Computed values

When the gas-phase reaction La(dmamp)3 → La(dmamp)2 + dmamp (dmamp: 1-dimethylamino-2-methyl-2-propoxo) is calculated with a collision-limit estimate on r2SCAN-D4//PBE0-D3(BJ) (remark: not checked against measurements; the functionals disagree widely), the log10 of an upper bound on the high-pressure rate constant in s⁻¹ at 200 °C is -29.8, the log10 of an upper bound on the high-pressure rate constant in s⁻¹ at 300 °C is -20.8 and the log10 of an upper bound on the high-pressure rate constant in s⁻¹ at 400 °C is -14.5.
When the gas-phase reaction HfH → Hf + H is calculated with a collision-limit estimate on ωB97M-V//PBE0-D3(BJ) (remark: not checked against measurements; spin-orbit coupling is treated only roughly), the log10 of an upper bound on the high-pressure rate constant in s⁻¹ at 200 °C is -11.9, the log10 of an upper bound on the high-pressure rate constant in s⁻¹ at 300 °C is -7.2 and the log10 of an upper bound on the high-pressure rate constant in s⁻¹ at 400 °C is -3.9.
We ran a collision-limit estimate on ωB97M(2)//PBE0-D3(BJ) on the gas-phase reaction Si(NMe2)3(acac) → Si(NMe2)2(acac) + NMe2 (acac: acetylacetonato) (remark: not checked against measurements) and found that its log10 of an upper bound on the high-pressure rate constant in s⁻¹ at 200 °C is -4.2, its log10 of an upper bound on the high-pressure rate constant in s⁻¹ at 300 °C is 0.0 and its log10 of an upper bound on the high-pressure rate constant in s⁻¹ at 400 °C is 2.9.
When the gas-phase reaction SbH2(NH2) → SbH2 + NH2 is calculated with a collision-limit estimate on CCSD(T)//PBE0-D3(BJ) (remark: not checked against measurements), the log10 of an upper bound on the high-pressure rate constant in s⁻¹ at 200 °C is -10.1, the log10 of an upper bound on the high-pressure rate constant in s⁻¹ at 300 °C is -5.3 and the log10 of an upper bound on the high-pressure rate constant in s⁻¹ at 400 °C is -2.0.
When the gas-phase reaction WEt6 → WEt5 + Et is calculated with a collision-limit estimate on ωB97M(2)//PBE0-D3(BJ) (remark: not checked against measurements), the log10 of an upper bound on the high-pressure rate constant in s⁻¹ at 200 °C is 6.0, the log10 of an upper bound on the high-pressure rate constant in s⁻¹ at 300 °C is 8.7 and the log10 of an upper bound on the high-pressure rate constant in s⁻¹ at 400 °C is 10.6.
We ran a collision-limit estimate on CCSD(T)//PBE0-D3(BJ) on the gas-phase reaction AlEt3(PH3) → AlEt3 + PH3 (remark: not checked against measurements; at the collision or kT/h limit) and found that its log10 of an upper bound on the high-pressure rate constant in s⁻¹ at 300 °C is 13.1 and its log10 of an upper bound on the high-pressure rate constant in s⁻¹ at 400 °C is 13.1.
When the gas-phase reaction [Mo(OMe)4]2 → 2 Mo(OMe)4 is calculated with a collision-limit estimate on ωB97M(2)//PBE0-D3(BJ) (remark: not checked against measurements; a ground state's spin is unsure), the log10 of an upper bound on the high-pressure rate constant in s⁻¹ at 200 °C is 0.6, the log10 of an upper bound on the high-pressure rate constant in s⁻¹ at 300 °C is 3.7 and the log10 of an upper bound on the high-pressure rate constant in s⁻¹ at 400 °C is 5.9.
We ran a collision-limit estimate on ωB97M(2)//PBE0-D3(BJ) on the gas-phase reaction B(nPr)Cl2 → BCl2 + nPr (remark: not checked against measurements) and found that its log10 of an upper bound on the high-pressure rate constant in s⁻¹ at 200 °C is -28.5, its log10 of an upper bound on the high-pressure rate constant in s⁻¹ at 300 °C is -20.1 and its log10 of an upper bound on the high-pressure rate constant in s⁻¹ at 400 °C is -14.1.